Simulation summary

Formula, Symmetry, System, Theory, Remark, Result
single layer of Ga2Se3 adopting an α-In2Se3-type lattice, -, "at +4% biaxial strain, in a form that is polar, but stacked as AbBaC, on the polar form's lattice", r2SCAN, not checked against measurements, ΔE_tot w.r.t. the polar polymorph 2.55 meV per 5-atom cell
rupture of the silicon–carbon bond of the low-k organosilicate model compound SiF3-CH3 by the HF2⁻ anion in an aqueous medium, -, "explicit solvation by 2 further H2O, 1 mol dm⁻³ etchant, by an associative mechanism", LC-ωPBE-D3(BJ)/SMD//B3LYP-D4, this method missed its lab check; the change with temperature is unreliable, "log₁₀(k_TST/s⁻¹) per bond (80 °C, [etchant] = 1 M) -7.3"
polar orthorhombic Hf0.5Zr0.5O2 (space group 29) with cation-site Ca at 3.12% and compensating O vacancies on 1.56% of the O sublattice, -, "in-plane lattice fixed to the polar phase's (001) plane at 0% biaxial strain, most stable orientation of this phase, one Zr16Hf15CaO63 special quasirandom structure", PBEsol, not checked against measurements, relative energy with respect to the ferroelectric Pca2_1 film 0.0 meV per formula unit
gaseous SeMe(CF3)⁻, -, "doublet, in loosely held pieces, anion of: methyl(trifluoromethyl)selenium", ωB97X-D3(BJ), -, zero point energy (ZPE) 1.203 eV
amorphous TiO2 film surface with an areal OH density of 4.1/nm², -, "reaction C3H9Si* + H2 → C3H10Si + H* at a full inhibitor layer of (dimethylamino)trimethylsilane (bound by SiMe3(NMe2) + H* → SiC3H9* + C2H7N; 3.4 per nm²), A = 1.46 nm² per cell", r2SCAN+rVV10, one patch of a glass that a learned potential made, "d_TS(Si–H) of the bond formed in the reaction 1.83 Å; d_TS(H–O) of the bond formed in the reaction 1.71 Å; H-H separation in the transition state, bond broken in the reaction 0.79 Å; d_TS(Si–O) of the bond cleaved in the reaction 2.46 Å; lower bound on ν_imag of the transition state 271 1/cm"
reaction Mo(C2H4)Cp2Cl* → MoCp2Cl* + C2H4* on Mo(110), -, -, RPBE//rev-vdW-DF2, -, "forward barrier E_a,fwd, referenced to the adsorbed reactant 0.45 eV"
otherwise H-terminated Si(001)-(2×1), -, "reaction SiH2Cl2(g) → SiHCl2* + H* (dissociative adsorption) at the two atoms of one dimer (bare Ge and bare Ge), A = 2.36 nm² per surface cell", r2SCAN+rVV10, -, transition-state interatomic distance of the Si–Ge bond made in the reaction 2.73 Å; transition-state interatomic distance of the H–Ge bond made in the reaction 1.72 Å; d(Si–H) at the TS (bond cleaved) 1.66 Å; lower bound on the magnitude of the imaginary frequency at the transition state 91 1/cm
carbon-doped Si3Ge (P-4m2) containing 2.5×10²⁰ cm⁻³ of substitutional C_Si (0.694% of that sublattice), -, "ordered alloy, periodic array of neutral dopants, site beside 4 Si, at the undoped r2SCAN lattice, site symmetry -42m, no spin-orbit coupling", r2SCAN, "not checked against measurements; another form is close in energy, and other methods may prefer it", "v_doped/v_undoped (conduction band velocity, supercell folding corrected, at the filling level for one electron per dopant) 1.01; unfolded conduction-band spectral weight at the Fermi level expected for one electron per dopant 99 %; contribution of carbon orbitals to the conduction band at the hypothetical Fermi surface for one electron per dopant 0.0 %; host CB weight on the substitution site before doping (at E_F for one electron per dopant) 0.2 %"
corundum-type Ga2O3, -, Au(Ga) defect, r2SCAN with HSE06 band edges, -, zero-phonon line for hole capture in charge state 0 2.46 eV; E_rel (h⁺ capture at q = 0) 1.02 eV; mean phonon energy E_ph for capture of a hole by the 0 charge state 52 meV; lower limit of the Huang-Rhys parameter for hole capture at q = 0 19.7; crossing-point barrier for nonradiative multiphonon hole capture by the center in charge state 0 0.51 eV; luminescence band width at 300 K for capture of a hole by the defect with charge 0 0.62 eV
"SiH3(a) → SiH2(a) + H(a) on the Si-terminated (111) face of TiSi2, Strukturbericht C54", -, -, RPBE//rev-vdW-DF2, not checked against measurements, energy of reaction with all species adsorbed separately -0.12 eV
gaseous AlCl2(PH3)⁻, -, "singlet, in loosely held pieces, anion of: dichloro(phosphine)aluminium", ωB97X-D3(BJ), -, zero point energy (ZPE) 0.751 eV; lowest normal-mode frequency (harmonic) 14 1/cm; highest harmonic vibrational frequency 2493 1/cm
"initially bare Rh(100), after adsorbing 13.9 O per nm²", -, 1.15 nm² cell, RPBE//r2SCAN+rVV10, "a rebuilt layer, which a real surface needn't reach; r2SCAN+rVV10 missed its lab check on level shifts", "WF 6.24 eV; modification-induced work function change, ΔΦ 1.32 eV"
the aqueous cleavage of the Si-Ge bond of SiH2(GeH3)-GeH3 (a cluster model of SiGe) by HF with acetic acid, -, "3 further explicit waters, etchant at 1 mol/L, its parts already together, associative path", PBE0-D3(BJ)/SMD//B3LYP-D4, "this method missed its lab check; in ωB97M-V/SMD it lies below a neighboring minimum, so is no barrier from that side", "Gibbs energy at 25 °C of the second transition state, where the silicon–germanium bond breaks, referenced to infinitely separated reactants 98.6 kJ/mol; ΔG‡ for H transfer via TS3 measured from the separated reactants at 25 °C 85.9 kJ/mol"
"initially bare Al(111), after adsorbing 7.3 I per nm²", -, 0.83 nm² cell, r2SCAN+rVV10, "a rebuilt layer, which a real surface needn't reach; from a provisional projection", "back-bond strength as mean ICOHP before modification, Al–Al bonds that stay intact at surface Al bonding to 1 added I -1.95 eV; final-state average ICOHP of the unbroken back bonds to Al of surface Al atoms having 1 added I neighbours -1.91 eV"
the gas-phase dissociation SiH3(CH2SiMe3) → SiH3 + CH2SiMe3, -, -, PBE0-D3(BJ)//ωB97X-D3(BJ), not checked against measurements, bond dissociation energy D_0 3.63 eV
tetragonal SrTiO3, I4/mcm, "vacancy of O next to a vacancy of Sr, charge +1, spin 1/2, on the O site with 4 Sr and 2 Ti at a mean 2.49 Å, about C1 symmetry, nucleus: Sr with 11 O at 2.58 to 2.82 Å, 2.58 Å from the atom with the most spin", HSE06, this charge is never the stable one; some of the distortion may be the host's own, C_Q(⁸⁷Sr) -21.9 MHz; nuclear quadrupole coupling asymmetry η 0.62; integrated spin magnetization in the atom's Voronoi volume -0.004 electrons; s-orbital spin population in the atom's PAW sphere -0.004 electrons; d-projected spin magnetization within the atom's PAW sphere -0.003 electrons